We ran DFT-r2SCAN on a free-standing [001] NW (diameter 0.63 nm) of Pt₂Si (space group I4/mmm, No. 139) (modeled as a periodic Pt₈Si₄ cell of 12 atoms) and found that its N_broken/N_bulk for bonds no longer than 2.97 Å in the ideal cut is 42 % and its share of atoms with fewer nearest neighbours than in the bulk (ideal cut) is 92 %.